Computed values

Task: estimate the DD-PBE0 on HSE06 geometries result for Pd on the Ga site (PdGa) in alpha-GaN (charge 0, spin 3/2, about C3v symmetry, nucleus: Ga with 4 N at 1.94 to 1.95 Å, 3.21 Å from the atom with the most spin, mean of 3 alike).
Answer: ⁶⁹Ga quadrupolar coupling constant C<sub>Q</sub> 4.01 MHz and site spin magnetisation (Voronoi-cell integration) 0.005 electrons

Task: estimate the harmonic transition-state theory on optB88-vdW//rev-vdW-DF2 result for O<sub>3</sub>* → O<sub>2</sub>* + O* on Rh(111) already carrying 9.9 × 10¹⁴ CO/cm² (cell cross-section 1.01 nm^2) (remark: the same calculation in rev-vdW-DF2 missed its lab check on clean surfaces' barriers).
Answer: log10 of the reverse rate constant in s⁻¹ at 300 °C, per site at unit coverages -3.3 and log₁₀ of the reaction probability per gas-surface collision at 300 °C, without blocking by the layer 0.0

Task: estimate the harmonic transition-state theory on rev-vdW-DF2 result for the reaction PtO(Cp)* → PtO* + (Cp)* on Pt(111) (remark: this method missed its lab check on barriers; an adsorbate's ring lies on the surface, and has nearly left its metal).
Answer: log10(k<sub>f</sub>/s⁻¹) at 200 °C 6.2, log10(k<sub>f</sub>/s⁻¹) at 300 °C 7.4 and log10(k<sub>f</sub>/s⁻¹) at 400 °C 8.3

Task: estimate the GGA-PBEsol result for the band of the rock of CH3 bonded to Si (mixed with the antisymmetric Si-C stretch of CH3 bonded to Si; the 2nd highest in wavenumber of 3 such; 2 modes per cell) at the reacting site after the step O-H* + SiMe3(NMe2) → O-SiMe3* + HNMe2 on OH-terminated Si(111) (one OH per surface Si atom) (supercell cross-section 1.2 nm²) (remark: not checked against measurements; an idealized termination; the product may have lower forms; rough, from few k-points).
Answer: IR intensity per cell summed over both in-plane directions 82 km/mol

Task: estimate the r2SCAN on HSE06 geometries result for Li on Mg's site next to N on O's site in MgO (space group Fm-3m) (charge 0, spin 1, about C2v symmetry, nucleus: O with 6 Mg at 2.09 to 2.11 Å, 3.01 Å from the atom with the most spin, mean of 2 alike).
Answer: ¹⁷O nuclear quadrupole coupling e²Qq/h -0.34 MHz and site spin magnetisation (Voronoi-cell integration) -0.004 electrons

Task: estimate the PBEsol ΔSCF on r2SCAN+rVV10 geometries result for an N atom (in a molecule with no bond to the surface; bonded to H, C and N; donating an H bond to O) of intact adsorbed 1,2,4-triazole on (101) face of alpha-cristobalite SiO<sub>2</sub> with 2.4 O-bound trimethylsilyl groups and 2.4 OH groups per square nanometre (surface coverage 0.61 nm⁻²) (remark: its lab check passed, but had no case like this; one of several forms of this termination).
Answer: binding energy E<sub>b</sub> of the nitrogen 1s level with respect to the vacuum level of the surface without adsorbates (calibrated to one measured line) 406.26 eV

Q: What does r2SCAN+rVV10 give for the band of the bend of OH bonded to two Hf (the higher in wavenumber of 2 such; 2 modes per cell) at the reacting site before the step O-H* + SiCl4 → O-SiCl3* + HCl on hydroxylated monoclinic HfO2(-111), with 2.3 terminal OH and 2.3 bridging OH per nm² (1.3 nm² cell) (remark: such values missed their lab check in r2SCAN+rVV10)?
A: The intensity-weighted band center in the harmonic approximation is 1084 1/cm and the harmonic frequency of the deuterated isotopologue (D replacing H) is 786 1/cm.

Task: estimate the rev-vdW-DF2 result for the reaction CoCp(CO)2* → CoCp(CO)* + CO* on Co/Si-terminated CoSi(100) precovered with 15.4 H per nm² (cell cross-section 1.56 nm^2) (remark: this method missed its lab check on clean surfaces' barriers; the barrier may be too high, as the path starts above the reactants' lowest state).
Answer: transition-state energy relative to the adsorbed reactant 0.63 eV, E<sub>a</sub>,app (from the gas-phase reactant) -0.82 eV and ΔE<sub>a</sub>,app (covered − clean), with gas-phase reference states 1.16 eV

Task: estimate the HISS result for V_O–2H complex near the interface of a-Hf<sub>0.5</sub>Zr<sub>0.5</sub>O<sub>2</sub> on a-SiO<sub>2</sub> (1.2 Å into the a-Hf<sub>0.5</sub>Zr<sub>0.5</sub>O<sub>2</sub> from interface 1) (remark: one site in one model; not checked against measurements).
Answer: E<sub>b</sub> relative to 2 free H atoms (positive if bound), E<sub>F</sub> at the CBM of a-Hf<sub>0.5</sub>Zr<sub>0.5</sub>O<sub>2</sub> 1.79 eV

Q: What does r²SCAN give for interstitial N diffusion in anatase TiO<sub>2</sub> (space group I4<sub>1</sub>/amd, tetragonal) (path: the lowest for long-range travel within one plane, charge -1) (remark: not checked against measurements)?
A: The minimum eigenvalue of ΔP<sub>ij</sub> = P<sub>ij</sub>(saddle) − ⟨P<sub>ij</sub>(ground state)⟩, averaged over orientations, P being the elastic dipole tensor (positive for expansion) is -4.7 eV, the intermediate principal component of the activation elastic dipole, saddle point minus orientation-averaged ground state (positive if it expands the crystal) is -1.1 eV and the maximum eigenvalue of the elastic dipole difference P<sub>saddle</sub> − ⟨P<sub>gs</sub>⟩, with ⟨ ⟩ the average over orientations (positive = expansive) is 3.3 eV.

Task: estimate the HSE result for the Si-N pair (SiC–NC) in diamond (C) (charge 0, spin 1/2, about Cs symmetry, nucleus: C with 4 C at 1.53 to 1.54 Å, 3.72 Å from the atom with the most spin, mean of 2 alike).
Answer: smallest-magnitude principal value of the ¹³C hyperfine tensor 11.4 MHz, principal ¹³C hyperfine coupling constant of intermediate magnitude 11.6 MHz, ¹³C hyperfine principal value A<sub>zz</sub> (largest in magnitude) 15.2 MHz and core polarisation term of the ¹³C isotropic HFCC -0.77 MHz

Task: estimate the RPBE//r2SCAN+rVV10 result for the reaction HCl(g) → Cl(surface) + 1/2 H2(g) on initially bare Ru(10-10), after adsorbing 1.1 Cl per nm² (0.92 nm² cell) (remark: r2SCAN+rVV10 missed its lab check; its electronic state is in doubt; r2SCAN+rVV10's magnetism here may be an artefact).
Answer: mean reaction energy between zero coverage and this coverage -1.31 eV

Task: estimate the r2SCAN on HSE06 geometries result for the Al-Al pair (AlIn–AlIn) in cubic In<sub>2</sub>O<sub>3</sub> (charge +1, spin 1/2, on the In site with 6 O at a mean 2.18 Å and the In site with 6 O at a mean 2.19 Å, about C1 symmetry, nucleus: In with 6 O at 2.11 to 2.34 Å, 2.34 Å from the atom with the most spin).
Answer: quadrupolar coupling constant C<sub>Q</sub> of ¹¹⁵In 198 MHz and site spin magnetisation (Voronoi-cell integration) -0.004 electrons

Task: estimate the HSE result for the N-N pair (NO–NO) in argutite (GeO<sub>2</sub>) (charge 0, spin 1, approx. C2h).
Answer: total germanium spin population -0.04 electrons, total nitrogen spin population 1.80 electrons and total oxygen spin population 0.24 electrons

Task: estimate the r²SCAN result for an O atom (bonded to 4 In; 2.76 Å from the defect) (the higher in shift of 2 such) at an O vacancy holding one H (charge +1; as H on metal; the missing O was bonded to 4 In; nearest metals In at 2.0 Å, In at 2.2 Å, In at 2.4 Å, In at 2.6 Å and In at 3.3 Å) in a-In-Ga-O (cation ratio In:Ga = 3:1) (remark: not checked against measurements; a learned potential made the glass; without the cell's charged background, about 0.2 eV higher per unit of positive charge; with the core hole its sign may differ).
Answer: O 1s binding energy shift in the initial-state approximation, relative to the O mean in the pristine film -0.05 eV and initial-state O 1s core-level shift (CLS) from the same atom's binding energy in the pristine structure 0.24 eV

Task: estimate the r²SCAN result for a Zn atom (bonded to 5 O; 3.23 Å from the defect) at interstitial H (charge -1; as H on metal; nearest metals Ga at 1.6 Å, Zn at 2.5 Å, Zn at 3.0 Å, Zn at 3.1 Å and Zn at 3.2 Å) in a-Ga-Zn-O (cation ratio Ga:Zn = 2:1) (remark: not checked against measurements; a learned potential made the glass; usually not the lowest form at this charge; without the cell's charged background, about 0.2 eV higher per unit of positive charge; with the core hole its sign may differ).
Answer: Zn 1s binding energy shift in the initial-state approximation, relative to the Zn mean in the pristine film -0.09 eV and initial-state Zn 1s core-level shift (CLS) from the same atom's binding energy in the pristine structure 0.04 eV